compound & case & functional & remark & result \\
\hline
amorphous phase of In-Ga-Zn-O with 3:2:1 cation stoichiometry & Zn atom (neighbours O at 1.93, 2.01, 2.09, 2.15 and 2.21 Å; nearest metal In at 3.07 Å), melt-quench model no. 1, without defects & HSE06 ΔSCF on r²SCAN geometries & not checked against measurements; a learned potential made the glass & Zn 2p chemical shift in binding energy, referenced to the average of all Zn sites in the defect-free film -0.11 eV \\
amorphous phase of In-Ga-Zn-O with 4:1:1 cation stoichiometry & Zn atom (with a share of the trapped electrons; neighbours O at 1.93, 1.94 and 2.15 Å; nearest metal In at 2.64 Å; 1.76 Å from the defect) at an O vacancy holding one H (charge -1; as H on metal; the missing O was bonded to 2 In, 1 Ga and 1 Zn; nearest metals Zn at 1.8 Å, In at 1.8 Å, Zn at 2.5 Å, In at 2.7 Å and In at 3.5 Å) & LAK ΔSCF on r²SCAN geometries & not checked against measurements; a learned potential made the glass; it may ionize in a larger cell; metals trap two of the electrons, and in HSE06 such forms are almost never as stable as charge +1; without the cell's charged background, about 0.2 eV higher per unit of positive charge & Zn 2p chemical shift in binding energy, referenced to the average of all Zn sites in the defect-free film -0.29 eV \\
InGaZnO4 (amorphous, quench rate = 3 K/ps) & Zn atom (neighbours O at 2.00, 2.01, 2.07, 2.11 and 2.12 Å; nearest metal Zn at 3.08 Å), melt-quench model no. 1, without defects & HSE06 ΔSCF on r²SCAN geometries & not checked against measurements; a learned potential made the glass & Zn 2p chemical shift in binding energy, referenced to the average of all Zn sites in the defect-free film -0.14 eV \\
a-InZnO (In:Zn = 1:3) & Zn atom (neighbours O at 2.00, 2.02, 2.12 and 2.39 Å; H at 1.62 Å; nearest metal Zn at 2.81 Å; 1.62 Å from the defect) at an O vacancy holding two H (charge 0; as two H on metals; the missing O was bonded to 1 In and 3 Zn; nearest metals Zn at 2.1 Å, Zn at 2.1 Å, Zn at 2.3 Å, In at 2.3 Å and Zn at 3.2 Å) & HSE06 ΔSCF on r²SCAN geometries & not checked against measurements; a learned potential made the glass & Zn 2p chemical shift in binding energy, referenced to the average of all Zn sites in the defect-free film 0.33 eV \\
amorphous phase of In-Ga-Zn-O with 1:1:2 cation stoichiometry & Zn atom (neighbours O at 1.94, 1.97 and 2.09 Å; H at 1.67 Å; nearest metal Zn at 2.63 Å; 1.67 Å from the defect) at an O vacancy holding one H (charge +1; as H on metal; the missing O was bonded to 1 In and 2 Zn; nearest metals Zn at 1.8 Å, Zn at 1.9 Å, In at 2.8 Å, Zn at 2.8 Å and Zn at 3.3 Å) & r²SCAN ΔSCF & not checked against measurements; a learned potential made the glass; without the cell's charged background, about 0.2 eV higher per unit of positive charge & Zn 2p chemical shift in binding energy, referenced to the average of all Zn sites in the defect-free film 0.23 eV \\
a-GaZnO (Ga:Zn = 1:5) & Zn atom (neighbours O at 1.96, 2.03 and 2.08 Å; H at 1.68 Å; nearest metal Zn at 2.81 Å; 1.68 Å from the defect) at an O vacancy holding two H (charge +2; as one H on metal and a hydroxyl; the missing O was bonded to 4 Zn; nearest metals Zn at 2.1 Å, Zn at 2.2 Å, Zn at 2.3 Å, Zn at 2.8 Å and Zn at 3.7 Å) & LAK ΔSCF on r²SCAN geometries & not checked against measurements; a learned potential made the glass; without the cell's charged background, about 0.2 eV higher per unit of positive charge & Zn 2p chemical shift in binding energy, referenced to the average of all Zn sites in the defect-free film 0.66 eV \\
amorphous InGaZnO4 capped with amorphous SiO2 & Zn atom (bonded to 4 O at 1.92 to 2.07 Å; 2.4 Å from the defect's centre; 6.1 Å into the amorphous InGaZnO4 from the interface) at an O vacancy with added H (charge +3; 6.3 Å into the amorphous InGaZnO4 from the interface) in a stack & r²SCAN ΔSCF on HSE06 geometries & atoms' shifts narrowly missed their lab check; one small model of the interface; includes a wider rearrangement of the stack; atoms move off their sites; the passivant doesn't stay bonded at the defect & Zn 2p core-level shift (CLS) referenced to the same atom in the defect-free cell 1.07 eV \\
B4 ZnO & tin at the zinc position (SnZn), charge +2, atom: Zn with 4 O at 1.93 to 2.09 Å, 3.3 Å from the defect & PBEsol ΔSCF on r²SCAN geometries & such values missed their lab check, which had only other elements & Zn 2p XPS chemical shift relative to the defect-free host 0.95 eV \\
amorphous In-Ga-Zn oxide (In:Ga:Zn = 10:1:1) & Zn atom (neighbours O at 1.90, 1.96, 2.00, 2.14 and 2.46 Å; nearest metal In at 2.90 Å), defect-free, quenched sample 1 & HSE06 ΔSCF on r²SCAN geometries & not checked against measurements; a learned potential made the glass & Zn 2p chemical shift in binding energy, referenced to the average of all Zn sites in the defect-free film -0.20 eV \\
amorphous phase of In-Ga-Zn-O with 1:3:2 cation stoichiometry & Zn atom (neighbours O at 1.91, 1.98 and 2.05 Å; H at 1.65 Å; nearest metal Ga at 3.03 Å; 1.65 Å from the defect) at interstitial H (charge -1; as H on metal; nearest metals Zn at 1.7 Å, Zn at 1.7 Å, Zn at 2.4 Å, Zn at 3.1 Å and In at 3.1 Å) & r²SCAN ΔSCF & not checked against measurements; a learned potential made the glass; usually not the lowest form at this charge; without the cell's charged background, about 0.2 eV higher per unit of positive charge & Zn 2p chemical shift in binding energy, referenced to the average of all Zn sites in the defect-free film -0.21 eV \\
amorphous phase of In-Ga-Zn-O with 1:2:1 cation stoichiometry & Zn atom (neighbours O at 1.93, 1.99, 2.00 and 2.01 Å; nearest metal Ga at 3.03 Å), melt-quench model no. 1, without defects & LAK ΔSCF on r²SCAN geometries & not checked against measurements; a learned potential made the glass & Zn 2p chemical shift in binding energy, referenced to the average of all Zn sites in the defect-free film 0.06 eV \\
amorphous In-Ga-Zn oxide (In:Ga:Zn = 2:1:3) & Zn atom (neighbours O at 1.98, 2.00 and 2.02 Å; H at 1.59 Å; nearest metal In at 2.87 Å; 1.59 Å from the defect) at an O vacancy holding one H (charge +1; as H on metal; the missing O was bonded to 1 In and 2 Zn; nearest metals Zn at 2.0 Å, Zn at 2.2 Å, In at 2.5 Å, Zn at 3.0 Å and In at 3.1 Å) & r²SCAN ΔSCF & not checked against measurements; a learned potential made the glass; without the cell's charged background, about 0.2 eV higher per unit of positive charge & Zn 2p chemical shift in binding energy, referenced to the average of all Zn sites in the defect-free film 0.44 eV \\
a-InZnO (In:Zn = 2:1) & Zn atom (neighbours O at 1.91, 1.94, 1.99 and 2.12 Å; nearest metal Zn at 3.03 Å), melt-quench model no. 1, without defects & r²SCAN ΔSCF & not checked against measurements; a learned potential made the glass & Zn 2p chemical shift in binding energy, referenced to the average of all Zn sites in the defect-free film -0.09 eV \\
amorphous phase of In-Ga-Zn-O with 3:1:1 cation stoichiometry & nearest metal to an H on metal at interstitial H (charge -1) & LAK ΔSCF on r²SCAN geometries & not checked against measurements; a learned potential made the glass; without the cell's charged background, about 0.2 eV higher per unit of positive charge; some sites include a lasting rearrangement of the glass; most sites probably have a lower form & Zn 2p BE shift vs. the defect-free film's Zn mean (average of 4 Zn sites) 0.08 eV; lowest Zn 2p chemical shift from the mean zinc binding energy in the defect-free film (4 sites where the atom is zinc) -0.21 eV; shift in Zn 2p core-electron binding energy (ΔCEBE) from the Zn average of the film without defects, maximum of 4 zinc sites 0.41 eV \\
a-InZnO (In:Zn = 1:1) & Zn atom (neighbours O at 1.91, 1.97, 2.07 and 2.08 Å; nearest metal Zn at 2.89 Å; 2.45 Å from the defect) at interstitial H (charge +1; as a hydroxyl; nearest metals Zn at 2.5 Å, Zn at 2.6 Å, Zn at 2.6 Å, Zn at 2.7 Å and Zn at 2.7 Å) & HSE06 ΔSCF on r²SCAN geometries & not checked against measurements; a learned potential made the glass; the structure isn't a minimum in HSE06; includes a lasting rearrangement of the glass; without the cell's charged background, about 0.2 eV higher per unit of positive charge & Zn 2p chemical shift in binding energy, referenced to the average of all Zn sites in the defect-free film 0.24 eV \\
amorphous phase of In-Ga-Zn-O with 2:1:2 cation stoichiometry & Zn atom (neighbours O at 1.93, 1.95, 1.95 and 2.05 Å; nearest metal Zn at 2.78 Å), melt-quench model no. 4, without defects & HSE06 ΔSCF on r²SCAN geometries & not checked against measurements; a learned potential made the glass & Zn 2p chemical shift in binding energy, referenced to the average of all Zn sites in the defect-free film 0.09 eV \\
amorphous phase of In-Ga-Zn-O with 2:1:1 cation stoichiometry & Zn atom (neighbours O at 1.87, 1.93 and 1.96 Å; nearest metal Zn at 3.13 Å; 2.93 Å from the defect) at interstitial H (charge +1; as a hydroxyl; nearest metals Zn at 2.3 Å, Ga at 2.4 Å, Zn at 2.9 Å, Zn at 3.0 Å and In at 3.0 Å) & r²SCAN ΔSCF & not checked against measurements; a learned potential made the glass; the structure isn't a minimum in HSE06; without the cell's charged background, about 0.2 eV higher per unit of positive charge & Zn 2p chemical shift in binding energy, referenced to the average of all Zn sites in the defect-free film 0.67 eV \\
amorphous In-Ga-Zn oxide (In:Ga:Zn = 1:1:4) & Zn atom (neighbours O at 1.94, 1.96 and 2.09 Å; H at 1.75 Å; nearest metal In at 3.02 Å; 1.75 Å from the defect) at an O vacancy holding one H (charge +1; as H on metal; the missing O was bonded to 1 In and 2 Zn; nearest metals Zn at 1.8 Å, In at 2.0 Å, Zn at 3.0 Å, Zn at 3.1 Å and Ga at 3.1 Å) & r²SCAN ΔSCF & not checked against measurements; a learned potential made the glass; without the cell's charged background, about 0.2 eV higher per unit of positive charge & Zn 2p chemical shift in binding energy, referenced to the average of all Zn sites in the defect-free film 0.34 eV \\
amorphous phase of In-Ga-Zn-O with 5:1:6 cation stoichiometry & Zn atom (neighbours O at 2.00, 2.00, 2.02, 2.05 and 2.44 Å; nearest metal Zn at 2.90 Å; 2.25 Å from the defect) at an O vacancy (charge +2; the missing O was bonded to 2 In and 2 Zn; nearest metals Zn at 2.3 Å, In at 2.4 Å, Zn at 2.5 Å, In at 2.6 Å and Zn at 3.0 Å) & HSE06 ΔSCF on r²SCAN geometries & not checked against measurements; a learned potential made the glass; without the cell's charged background, about 0.2 eV higher per unit of positive charge & Zn 2p chemical shift in binding energy, referenced to the average of all Zn sites in the defect-free film 0.42 eV \\
a-GaZnO (Ga:Zn = 1:2) & Zn atom (with a share of the trapped electrons; neighbours O at 1.94, 2.03 and 2.07 Å; nearest metal Zn at 2.59 Å; 4.35 Å from the defect) at interstitial H (charge -1; as a hydroxyl; nearest metals Zn at 2.3 Å, Zn at 2.4 Å, Ga at 2.6 Å, Ga at 2.6 Å and Ga at 2.9 Å) & LAK ΔSCF on r²SCAN geometries & not checked against measurements; a learned potential made the glass; metals trap two of the electrons, and in HSE06 such forms are almost never as stable as charge +1; without the cell's charged background, about 0.2 eV higher per unit of positive charge & Zn 2p chemical shift in binding energy, referenced to the average of all Zn sites in the defect-free film -0.07 eV \\
c-In2O3 & hydrogen–zinc complex (H_i–Zn_In), charge 0, on the In site with 6 O at 2.13 to 2.23 Å, atom: Zn with 6 O at 2.06 to 2.38 Å, part of the defect & PBEsol ΔSCF on r²SCAN geometries & such values missed their lab check, which had only other elements & Zn 2p XPS chemical shift vs. Zn on the In site (q = -1) 0.69 eV \\